DFT results

| compound | symmetry | theory | result |
|---|---|---|---|
| Zn3Se2S | Cc | DFT (r2SCAN) | bulk modulus B0 69 GPa |
| Sc3Au | Immm | DFT (r2SCAN) | average volume per atom 21.7 Å3/atom |
| K2S | P63/mmc | r²SCAN+rVV10 | electron band mass 0.34 mₑ |
| Sr4SbP2 | I-42d | r²SCAN+rVV10 | average net Bader charge per Sr atom 1.38 e; average net Bader charge per Sb atom -1.75 e; average net Bader charge per P atom -1.89 e |
| Rb2Na3Br5 | C2/m | r²SCAN+rVV10 | average volume per atom 31.7 Å3/atom |
| Pb2MgWO6 | Fm-3m | DFT (r2SCAN) | splitting of the top two valence bands 0.12 eV |
| HfNiRhIn | F-43m | DFT (r2SCAN) | wavelength at the reflectance minimum 590 nm; dip reflectance 39 % |
| CaScMg2 | P4/mmm | DFT (r2SCAN) | ε″ (interband, 3 eV) 7.3; ε″ (interband, 5 eV) 3.9 |
| Ba2NpAmO6 | C2/m | r²SCAN+U | enthalpy of formation -3.30 eV/atom |
| Ba2NbWO6 | Fm-3m | r²SCAN+U | Ba 5p PDOS per atom integrated over occupied states 5.9; normalized first moment of the occupied Ba 5p projected density of states about the VBM -12.97 eV; Nb 4d PDOS per atom integrated over occupied states 2.6; normalized first moment of the occupied Nb 4d projected density of states about the VBM -5.73 eV; W 5d PDOS per atom integrated over occupied states 3.9; normalized first moment of the occupied W 5d projected density of states about the VBM -3.56 eV |
| MgZr2Ni | P4mm | DFT (r2SCAN) | hyperbolic bandwidth 0.00 eV; absorptive part ε2 of the interband dielectric function averaged from 800 to 2500 nm 43 |
| Pb4P6N12S | I-43m | DFT (r2SCAN) | average net Bader charge per Pb atom 1.28 e; average net Bader charge per P atom 3.67 e; average net Bader charge per N atom -2.17 e; average net Bader charge per S atom -1.08 e |
| C20H6F8N6O6 | P-1 | r²SCAN+rVV10 | average net Bader charge per C atom 0.97 e; average net Bader charge per H atom 0.07 e; average net Bader charge per O atom -1.16 e; average net Bader charge per N atom -1.27 e; average net Bader charge per F atom -0.67 e |
| Hf2CuGe2 | C2/m | DFT (r2SCAN) | average volume per atom 16.7 Å3/atom |
| Cs2TlBr5 | Pnma | DFT (r2SCAN) | r2SCAN Eg w/o SOC 1.44 eV |
| Ru2FeSi | P4/mmm | DFT (r2SCAN) | real part of the relative permittivity at 633 nm 12; imaginary part of the dielectric constant at a wavelength of 633 nm 27 |
| CsLaTeBr2 | Cmcm | r²SCAN shifted to the HSE06 gap+SOC | static index of refraction (electronic only) 2.10; optical permittivity ε_opt 4.42; real refractive index (589 nm) 2.17; static electronic birefringence 0.221; birefringence Δn at 589 nm 0.230; absorption threshold for vertical transitions at α = 1 μm⁻¹ 1.62 eV |
| K7O2ICl2 | I4/mmm | r²SCAN+rVV10 | average net Bader charge per K atom 0.80 e; average net Bader charge per O atom -1.52 e; average net Bader charge per I atom -0.81 e; average net Bader charge per Cl atom -0.88 e |
| Zr6Zn6N | Fd-3m | DFT (r2SCAN) | average Bader volume of Zr 17.4 Å³; average Bader volume of Zn 16.8 Å³; average Bader volume of N 12.3 Å³ |
| K2NpGeSe4 | P2/m | r²SCAN+rVV10 | magnitude of the spin contribution to the neptunium magnetic moment in the presence of SOC 2.91 μ_B |
| Pd(NH3)4Cl2·4NH3 | P21/c | r²SCAN+rVV10 shifted to the HSE06 gap | absorption threshold for vertical transitions at α = 1 μm⁻¹ 5.82 eV; calculated onset energy in excess of the band gap Eg 0.53 eV; absorption threshold for vertical transitions at α = 10 μm⁻¹ 6.39 eV; direct-transition absorption coefficient α(589 nm) 0.00 per μm; η_max of an ideal 0.5 μm thick solar cell (direct transitions only) 0.0 % |
| Co2CuAl3 | P4/mmm | DFT (r2SCAN) | plasma frequency 4.18 eV; root-mean-square Fermi velocity 5.83 ×10⁵ m/s; product of electrical resistivity ρ and carrier mean free path λ 17.1 ×10⁻¹⁶ Ω m²; smallest principal plasma frequency 4.02 eV; largest principal value of ωp 4.26 eV; resistivity scaling figure of merit ρλ for the best axis 16.5 ×10⁻¹⁶ Ω m² |
| NiAu2ScO6 | C2/c | hybrid DFT (HSE06) | maximum absolute local magnetic moment on Ni (atomic-sphere integration) 1.58 μ_B; maximum absolute local magnetic moment on O (atomic-sphere integration) 0.26 μ_B |
| LaEuRu4Si4 | P4/mmm | DFT (r2SCAN) | ρλ along the worst axis 20.2 ×10⁻¹⁶ Ω m²; current spin polarization -10 % |